DFT results

| compound | system | method | Si-N Wiberg bond order (bond to the leaving group) | intrinsic atomic orbital charge on the central Si [e] | intrinsic atomic orbital charge on the leaving N [e] | Si-O Wiberg bond order (new bond) |
|---|---|---|---|---|---|---|
| second Si–N cleavage intermediate of Si(NHSiH3)2(NH2)-NH2 (SiN_x cluster model) in water with OH⁻ as the attacking species | 3 further explicit waters, etchant at 1 mol/L, associative path; at this point: adduct | ωB97M-V/SMD//B3LYP-D4 | 0.30 | 1.72 | -0.77 | 0.73 |